DFT results

The etch step (*O)3Si(OCH3) + HF(g) + NH3(g) → (*O)2SiF(OCH3) + *OH + NH3(g) (HF breaking the Si-O back bond, with NH3 as the proton's relay) on α-cristobalite SiO₂(101) with a surface OCH₃ density of 4.9 nm⁻² (in-plane cell area of 1.63 nm²) was studied in HSE06-D3(BJ)//r²SCAN+rVV10 with a ωB97M-V cluster correction (remark: not checked against measurements), where its ΔE_ads of the co-adsorbed reactant pair (negative if favorable) equals -0.99 eV, its reaction energy ΔE_r (free reactants → free products) equals 0.46 eV and its reaction energy before product desorption (relative to isolated reactants) equals -0.04 eV.